DFT results

Formula	Space group	Theory	Remark	Formation energy [eV per atom]
Ba2BiSb3S8	Cm	rSCAN	doubtful: it includes the strain energy of another functional's geometry	-0.93